{"compound": "BN", "space_group": "F-43m", "system": "interstitial B, charge +1, atom: N with 4 B at 1.43 to 1.63 Å, 1.4 Å from the defect", "method": "HSE06 ΔSCF on r²SCAN geometries", "remark": "such values missed their lab check", "N 1s core-electron binding energy shift (ΔCEBE) relative to the pristine lattice [eV]": 0.91}
{"compound": "adsorbate-free Cu(111)", "system": "N atom (bonded to N and C, and to Cu of the surface) of intact adsorbed benzotriazole, adsorbed at a surface density of 1.14 × 10¹⁴ per cm²", "method": "RPBE ΔSCF on r²SCAN+rVV10 geometries", "remark": "not checked against measurements", "core-level N 1s binding-energy shift (relative to N bonded to N and C in gaseous benzotriazole, after adding the adsorbate-free surface's work function) [eV]": -1.06}
{"compound": "amorphous SiO2 surface at a coverage of 4.1 OH per nm²", "system": "N atom (in C9H24HfN3; bonded to 2 C and Hf; one of 2 alike) of the adsorbed product of the step O-H* + Hf(NEtMe)4 → O-Hf(NEtMe)3* + HNEtMe, adsorbed at a surface density of 0.69 × 10¹⁴ per cm²", "method": "PBEsol ΔSCF on r²SCAN+rVV10 geometries", "remark": "not checked against measurements; one small patch, and a learned potential made the glass; the surface is metastable, as it has a lower form; the product may have lower forms", "nitrogen 1s core-level shift (CLS) from the N site with 2 C and one Hf as nearest neighbours in an isolated Hf(NEtMe)4 molecule [eV]": 0.50}
{"compound": "ordered Hf0.5Zr0.5O2", "space_group": "Pc", "system": "N interstitial defect (N_{i}), polar orthorhombic phase, Hf and Zr in alternate (001) planes, charge +3, atom: N with 3 O at 1.43 Å, 2 Hf at 2.26 to 2.38 Å and 1 Zr at 2.93 Å, part of the defect", "method": "r²SCAN ΔSCF", "remark": "such values missed their lab check", "N 1s core-level binding energy shift relative to substitutional N on the O site in charge state -1 [eV]": 9.56, "N 1s initial-state CLS vs. N_O (q = -1) [eV]": 8.72, "N 1s XPS shift due to final-state effects (referenced to nitrogen substituting for oxygen in the -1 charge state) [eV]": 0.84}
{"compound": "hydrogen-passivated Ge(100)-2×1 surface with a single H on every dimer atom", "system": "N atom (in C6H18HfN3; bonded to 2 C and Hf; one of 3 alike) of the adsorbed product of the step Ge-H* + Hf(NMe2)4 → Ge-Hf(NMe2)3* + HNMe2, adsorbed at a surface density of 0.78 × 10¹⁴ per cm²", "method": "HSE06 ΔSCF on r²SCAN+rVV10 geometries", "remark": "not checked against measurements; the product may have lower forms", "N 1s core-electron binding energy shift (ΔCEBE) relative to N coordinated by 2 C and one Hf in the free TDMAH molecule [eV]": -0.05}
{"compound": "Al0.25Ga0.75N grown pseudomorphically on GaN(0001)", "system": "N atom (bonded to 4 Ga at 1.94 to 1.95 Å; 1.0 Å into the GaN from the interface at the N face (000-1) of GaN) in a stack", "method": "PBEsol ΔSCF on HSE06 geometries", "remark": "atoms' shifts narrowly missed their lab check; one small model of the interface; the alloy is an ordered stand-in", "nitrogen 1s binding energy minus its average over the interior of the GaN [eV]": -0.04, "initial-state component of the nitrogen 1s chemical shift from the mean peak position inside the GaN [eV]": -0.05, "final-state screening component of the N 1s XPS shift from the mean line in the bulk-like region of the GaN [eV]": 0.01}
{"compound": "hydroxylated monoclinic HfO2(-111), with 2.3 terminal OH and 2.3 bridging OH per nm²", "system": "N atom (bonded to 2 C and Hf, and to Hf of the surface) of intact adsorbed HfCp(NMe2)3, coverage 0.76 per nm²", "method": "r²SCAN ΔSCF on r²SCAN+rVV10 geometries", "remark": "not checked against measurements", "N 1s core-level shift relative to N bonded to 2 C and one Hf in gas-phase CpHf(NMe2)3 [eV]": 0.84, "initial-state contribution to the N 1s core-level shift relative to N bonded to 2 C and Hf in gas-phase HfCp(NMe2)3 [eV]": 1.86, "final-state contribution to the N 1s core-level shift relative to N bonded to 2 C and Hf in gas-phase HfCp(NMe2)3 [eV]": -1.02}
{"compound": "β-Si3N4(0001) (6.0 NH2/nm², 6.0 NH/nm²)", "system": "N atom (in C4H12NSi; bonded to 2 C and Si; accepting an H bond from N) of the adsorbed product of the step N-H* + SiMe2(NMe2)2 → N-SiMe2(NMe2)* + HNMe2, adsorbed at a surface density of 0.67 × 10¹⁴ per cm²", "method": "r²SCAN ΔSCF on r²SCAN+rVV10 geometries", "remark": "not checked against measurements; the product may have lower forms", "N 1s CLS (ref.: N bonded to 2 C and 1 Si in BDMADMS gas) [eV]": -0.97, "initial-state N 1s CLS (ref.: N bonded to 2 C and Si in gas-phase BDMADMS) [eV]": -0.07, "final-state effect on the nitrogen 1s binding energy shift measured from N with 2 C and one Si as bonded neighbours in Me2Si(NMe2)2 vapour [eV]": -0.90}
{"compound": "wurtzite GaN", "system": "H interstitial defect paired with a substitutional Ge impurity at the Ga site (H_{i}–Ge_{Ga}), charge 0, atom: N with 4 Ga at 1.93 to 1.96 Å, 2.4 Å from the defect", "method": "HSE06 ΔSCF on r²SCAN geometries", "remark": "such values missed their lab check", "N 1s core-electron binding energy shift (ΔCEBE) relative to the pristine lattice [eV]": -0.23}
{"compound": "Si3N4 on the polar faces of GaN", "system": "N atom (bonded to 3 Si at 1.69 to 2.14 Å; 2.7 Å from the defect's centre; 3.4 Å into the amorphous Si3N4 from the interface at the Ga face (0001) of GaN) at an N vacancy (charge -1; 3.7 Å into the amorphous Si3N4 from the interface at the Ga face (0001) of GaN) in a stack", "method": "PBEsol ΔSCF on HSE06 geometries", "remark": "atoms' shifts narrowly missed their lab check; one small model of the interface; includes a wider rearrangement of the stack; atoms move off their sites; includes this model's interface dipole; not converged with the cell's size", "N 1s core-level shift relative to the mean binding energy inside defect-free GaN [eV]": -1.27, "N 1s initial-state shift with respect to the average binding energy in the interior of the GaN without the defect [eV]": -1.67}
{"compound": "bixbyite (Ia-3) In2O3 with a hydroxylated (111) face carrying bridging OH at an areal density of 3.4 nm⁻²", "system": "N atom (in C9H24HfN3; bonded to 2 C and Hf; accepting an H bond from O) of the adsorbed product of the step O-H* + Hf(NEtMe)4 → O-Hf(NEtMe)3* + HNEtMe, adsorbed at a surface density of 0.56 × 10¹⁴ per cm²", "method": "HSE06 ΔSCF on r²SCAN+rVV10 geometries", "remark": "not checked against measurements; the product may have lower forms; less sure, as electrons probably drifted into a level that the hole pulls down", "nitrogen 1s core-level shift (CLS) from the N site with 2 C and one Hf as nearest neighbours in an isolated Hf(NEtMe)4 molecule [eV]": -0.94}
{"compound": "adsorbate-free W(110)", "system": "N atom (in C8H23HfN4; bonded to 2 C and Hf) of reacted Hf(NMe2)4 (split into C8H23HfN4 (on W) and H (on W)), adsorbed at a surface density of 0.88 × 10¹⁴ per cm²", "method": "PBEsol ΔSCF on r²SCAN+rVV10 geometries", "remark": "not checked against measurements; other products may be lower; the hole is probably overscreened in this small cell; a charge-transfer final state, so the main line may lie higher", "chemical shift of the nitrogen 1s binding energy relative to N with 2 C and one Hf as neighbours in TDMAH vapour, with the surface's pre-adsorption work function added [eV]": 0.09}
{"compound": "Si3N4 on polar-face Al0.25Ga0.75N", "system": "N atom (bonded to 2 Al at 1.84 to 1.90 Å and 2 Ga at 1.95 to 2.00 Å; 1.8 Å from the defect's centre; 1.3 Å into the Al0.25Ga0.75N from the interface at the metal face (0001) of Al0.25Ga0.75N) at an Al dangling bond (backed by three N) (charge +1; 1.2 Å into the Al0.25Ga0.75N from the interface at the metal face (0001) of Al0.25Ga0.75N) in a stack", "method": "PBEsol ΔSCF on HSE06 geometries", "remark": "atoms' shifts narrowly missed their lab check; one small model of the interface", "N 1s core-level shift relative to the mean binding energy inside defect-free Al0.25Ga0.75N [eV]": 0.49, "N 1s initial-state shift with respect to the average binding energy in the interior of the Al0.25Ga0.75N without the defect [eV]": 0.36, "total N 1s BE shift minus its initial-state part (ref. mean line inside defect-free Al0.25Ga0.75N) [eV]": 0.13}
{"compound": "Mo(110)-(2×1) with 0.5 ML of O in threefold hollow sites", "system": "N atom (bonded to 2 C and Zr, and to 2 Mo of the surface) of intact adsorbed Zr(NMe2)4, adsorbed at a surface density of 0.89 × 10¹⁴ per cm²", "method": "RPBE ΔSCF on r²SCAN+rVV10 geometries", "remark": "not checked against measurements; partly dissociated, with a bond stretched by over 18%", "shift in nitrogen 1s binding energy from that of nitrogen bonded to 2 C and Zr in gaseous tetrakis(dimethylamino)zirconium, after addition of the adsorbate-free surface's work function [eV]": 0.61}
{"compound": "bare, unpassivated amorphous InGaZnO4", "system": "N atom (bonded to 2 C and Si, and to Zn of the surface; one of 2 alike) of intact adsorbed SiMe2(NMe2)2, adsorbed at a surface density of 0.86 × 10¹⁴ per cm²", "method": "PBEsol ΔSCF on r²SCAN+rVV10 geometries", "remark": "not checked against measurements; one small patch, and a learned potential made the glass", "N 1s CLS (ref.: N bonded to 2 C and 1 Si in BDMADMS gas) [eV]": 2.05}
{"compound": "monoclinic ZrO2(-111) hydroxylated to 4.5 bridged OH groups/nm²", "system": "N atom (in C7H11HfN; bonded to 2 C and Hf, and to Zr of the surface) of the adsorbed product of the step O-H* + O-Hf(C5H5)(NMe2)2* → (O)2Hf(C5H5)(NMe2)* + HNMe2 (earlier: HfCp(NMe2)3 binds at O-H and loses NMe2 as HNMe2), adsorbed at a surface density of 0.75 × 10¹⁴ per cm²", "method": "r²SCAN ΔSCF on r²SCAN+rVV10 geometries", "remark": "not checked against measurements; the product may have lower forms", "N 1s core-level shift relative to N bonded to 2 C and one Hf in gas-phase CpHf(NMe2)3 [eV]": -0.14, "initial-state contribution to the N 1s core-level shift relative to N bonded to 2 C and Hf in gas-phase HfCp(NMe2)3 [eV]": 0.92, "final-state contribution to the N 1s core-level shift relative to N bonded to 2 C and Hf in gas-phase HfCp(NMe2)3 [eV]": -1.06}
{"compound": "adsorbate-free Ir(111)", "system": "N atom (in C6H18N3Sn; bonded to 2 C and Sn, and to Ir of the surface; one of 2 alike) of reacted Sn(NMe2)4 (split into C6H18N3Sn (on Ir) and C2H6N (on Ir)), adsorbed at a surface density of 0.98 × 10¹⁴ per cm²", "method": "RPBE ΔSCF on r²SCAN+rVV10 geometries", "remark": "not checked against measurements; other products may be lower", "ΔBE(N 1s) relative to N bound to 2 C and Sn in TDMASn vapor after adding the pre-adsorption work function φ [eV]": 0.60}
{"compound": "pristine NiAl (110) facet", "system": "N atom (bonded to H, N and C) of intact adsorbed benzotriazole, adsorbed at a surface density of 1.08 × 10¹⁴ per cm²", "method": "r²SCAN ΔSCF on r²SCAN+rVV10 geometries", "remark": "not checked against measurements", "core-level N 1s binding-energy shift (relative to N bonded to H, C and N in gaseous benzotriazole, after adding the adsorbate-free surface's work function) [eV]": -1.02, "initial-state part of the N 1s shift (relative to N bonded to H, C and N in gaseous benzotriazole, after adding the adsorbate-free surface's work function) [eV]": 1.94, "final-state (screening) part of the N 1s shift (relative to N bonded to H, C and N in gaseous benzotriazole, after adding the adsorbate-free surface's work function) [eV]": -2.96}
{"compound": "SiO2 on Si3N4 (model 2)", "system": "N atom (bonded to 1 H at 1.01 Å and 3 Si at 1.77 to 2.02 Å; 2.6 Å from the defect's centre; 3.0 Å into the amorphous Si3N4 from the interface) at an N dangling bond (backed by two Si) (charge -1; 1.3 Å into the amorphous Si3N4 from the interface) in a stack", "method": "HSE06 ΔSCF", "remark": "atoms' shifts narrowly missed their lab check; one small model of the interface", "N 1s binding energy shift relative to the average inside the defect-free amorphous Si3N4 [eV]": -0.67}
{"compound": "(2×2)-O/Ru(0001) (0.25 ML, hcp hollow)", "system": "N atom (in C6H18N3Si; bonded to 2 C and Si; one of 3 alike) of reacted SiH(NMe2)3 (split into C6H18N3Si (on O) and H (on Ru)), adsorbed at a surface density of 0.99 × 10¹⁴ per cm²", "method": "PBEsol ΔSCF on r²SCAN+rVV10 geometries", "remark": "not checked against measurements; other products may be lower; the hole is probably overscreened in this small cell", "N 1s core-level shift relative to N bonded to 2 C and Si in gas-phase SiH(NMe2)3, with the work function of the adsorbate-free surface added [eV]": 0.39}
{"compound": "β-Ga2O3", "space_group": "C2/m", "system": "N on O's site next to a vacancy of O, charge -1, on the O site with 3 Ga at 1.84 to 1.94 Å and the O site with 4 Ga at 1.87 to 2.07 Å, atom: N with 4 Ga at 1.86 to 1.98 Å, part of the defect", "method": "HSE06 ΔSCF on r²SCAN geometries", "remark": "such values missed their lab check", "N 1s core-level binding energy shift relative to substitutional N on the O site in charge state -1 [eV]": 0.26}
{"compound": "B4 ZnO", "system": "substitutional N impurity at the O site paired with a substitutional Al impurity at the Zn site (N_{O}–Al_{Zn}), charge 0, atom: N with 1 Al at 1.81 Å and 3 Zn at 1.94 to 1.95 Å, part of the defect", "method": "PBEsol ΔSCF on r²SCAN geometries", "remark": "such values missed their lab check", "N 1s core-level binding energy shift relative to substitutional N on the O site in charge state -1 [eV]": 0.63}
{"compound": "clean (100) facet of the cubic polymorph of TaN (distorted structure)", "system": "N atom (bonded to 2 C and Hf, and to Ta of the surface; one of 3 alike) of intact adsorbed HfCp(NMe2)3, adsorbed at a surface density of 0.65 × 10¹⁴ per cm²", "method": "PBEsol ΔSCF on r²SCAN+rVV10 geometries", "remark": "not checked against measurements; the thin slab distorts; the surface is metastable, as it has a lower form; the slab is probably too thin, so it may be 0.4 eV off; a bond of the surface opens", "N 1s core-level shift relative to N bonded to 2 C and Hf in gas-phase HfCp(NMe2)3, with the work function of the adsorbate-free surface added [eV]": -0.56}
{"compound": "4H-SiC", "system": "N interstitial defect paired with a substitutional P impurity at the Si site (N_{i}–P_{Si}), 4H polytype, charge 0, on the Si site with 4 C at 1.89 to 1.90 Å, atom: N with 1 C at 1.42 Å, 1 P at 1.57 Å and 1 Si at 1.98 Å, part of the defect", "method": "PBEsol ΔSCF on r²SCAN geometries", "remark": "such values missed their lab check", "N 1s core-level binding energy shift relative to substitutional N on the C site in charge state +1 [eV]": -1.68}
{"compound": "pristine TiN (100) facet", "system": "N atom (bonded to 2 C and Hf, and to Ti of the surface; N-C 1.46 to 1.47 Å, N-Hf 2.29 Å, N-surface Ti 2.28 Å; one of 2 alike) of intact adsorbed HfCp(NMe2)3, adsorbed at a surface density of 0.86 × 10¹⁴ per cm²", "method": "r²SCAN ΔSCF on r²SCAN+rVV10 geometries", "remark": "not checked against measurements; the hole is probably overscreened in this small cell", "N 1s core-level shift relative to N bonded to 2 C and Hf in gas-phase HfCp(NMe2)3, with the work function of the adsorbate-free surface added [eV]": -1.06, "final-state (screening) part of the N 1s shift (relative to N bonded to 2 C and Hf in gaseous HfCp(NMe2)3, after adding the adsorbate-free surface's work function) [eV]": -1.90}
{"compound": "bare α-Al2O3(0001)", "system": "N atom (bonded to 2 C and Si, and to Al of the surface; one of 2 alike) of intact adsorbed SiH(NMe2)3, coverage 0.73 per nm²", "method": "PBEsol ΔSCF on r²SCAN+rVV10 geometries", "remark": "not checked against measurements", "ΔBE(N 1s) vs. N bonded to 2 C and Si in SiH(NMe2)3(g) [eV]": 1.61}
{"compound": "bare, unpassivated NiSi(010) (space group No. 62, Pnma setting, b shortest)", "system": "N atom (bonded to N, and to Si and Ni of the surface) of intact adsorbed N2O, adsorbed at a surface density of 0.89 × 10¹⁴ per cm²", "method": "RPBE ΔSCF on r²SCAN+rVV10 geometries", "remark": "not checked against measurements; the thin slab distorts; the surface is metastable, as it has a lower form; at best metastable, as a reacted form is lower; a bond of the surface opens", "change in N 1s binding energy from that of N bonded to N in N2O vapour, after adding the surface's pre-adsorption work function [eV]": -5.97}
{"compound": "wurtzite AlN", "system": "H interstitial defect paired with the N vacancy (H_{i}–V_{N}), charge 0, atom: N with 4 Al at 1.86 to 1.90 Å, 2.3 Å from the defect", "method": "HSE06 ΔSCF on r²SCAN geometries", "remark": "such values missed their lab check", "N 1s core-electron binding energy shift (ΔCEBE) relative to the pristine lattice [eV]": -0.25}
{"compound": "bare, unpassivated (001) surface of the C54 polymorph of TiSi2", "system": "N atom (bonded to 2 N, and to Si of the surface) of intact adsorbed benzotriazole, adsorbed at a surface density of 0.64 × 10¹⁴ per cm²", "method": "PBEsol ΔSCF on r²SCAN+rVV10 geometries", "remark": "not checked against measurements; the thin slab distorts; the surface is metastable, as it has a lower form", "core-level N 1s binding-energy shift (relative to N bonded to 2 N in gaseous benzotriazole, after adding the adsorbate-free surface's work function) [eV]": -2.68}